Computed values

| formula | space group | system | method | remark | result |
|---|---|---|---|---|---|
| gas-phase dissociative electron attachment e⁻ + CrCpF → CrF⁻ + Cp | - | - | ωB97M-V//ωB97X-D3(BJ) | not checked against measurements | thermochemical threshold energy at 0 K 2.30 eV |
| Si diffusion along the (10-12)[1-210] symmetric tilt grain boundary in hcp Ru | - | - | r²SCAN | this method missed its lab check; may depend on the cell's width | migration barrier of the Si interstitial or interstitialcy (along [10-1-1]) 3.01 eV |
| aqueous reaction of HF with Si(NH2)3–NH2 (a molecular model of silicon nitride) to cleave the Si–N linkage | - | 1 additional explicit water molecule(s), etchant 1 mol/L, associative pathway | ωB97M-V/C-PCM//B3LYP-D4 | this method missed its lab check; ωB97M-V's Si-N barriers are far below those from measured etch rates | Gibbs energy barrier at 25 °C (largest rise from the reactants or any minimum reached first) 22.2 kJ/mol; log10 of the Eyring rate per bond in s⁻¹ (25 °C, 1 mol/L of etchant) 8.9 |
| ZnTe | - | pair made of Zn-site Al and Te-site N, charge 0, C3v symmetry, local vibrational mode: the 3rd highest of 4 found about its light atoms | RPBE at r²SCAN's lattice | further local modes may be missing | harmonic wavenumber (64-site cell, one k-point) 294 cm-1 |
| monoclinic (P21/c) Hf0.5Zr0.5O2 with Al on 3.12% and Gd on 3.12% of cation sites and compensating vacancies on 1.56% of O sites | - | unstressed, disorder represented by a single Hf15Zr15AlGdO63 quasirandom cell | r²SCAN | not checked against measurements | mean optical permittivity 4.63 |
| alpha-Al2O3 | R-3c | Al-site W, total magnetic moment 1 μB for q = -2 and 0 μB for q = -3 | HSE | one charge is never the lowest (negative U); one vibration describes it poorly; a lower state was found; such barriers missed their lab check, and real ones can be far lower | classical capture barrier from the configuration-coordinate curves (electron capture at charge -2) 0.29 eV; Marcus capture barrier (electron capture at charge -2) 0.16 eV |
| amorphous oxide of Ga and Zn in the atomic ratio 1:5 | - | O atom (neighbours Zn at 1.91 Å (which has 4 O), Zn at 1.93 Å (4 O), Zn at 1.95 Å (4 O)), sample 7, generated by quenching, no defect introduced, smeared by 1 eV, energy axis anchored to the peak position measured for ZnO | r²SCAN with a full core hole | such values missed their lab check; a learned potential made the glass | peak energy of the O K-edge absorption (5th of 5 peaks) 545.4 eV |
| bare θ-TaN(0001), Ta-terminated | - | etch step CHF3(g) → CF (on 3 Ta) + F (on 1 Ta) + F (on 3 Ta) + H (on 1 Ta), where that H hasn't left its own atom, but only leans on the surface (CHF3 breaking its C-F bond), A = 0.89 nm² per surface cell | r²SCAN+rVV10 | its electronic state is in doubt; the surface is metastable, as it has a lower form | zero-point correction to the adsorption energy before reaction 0.01 eV; zero-point correction to the reaction energy (from the separated reactants to the product) -0.14 eV |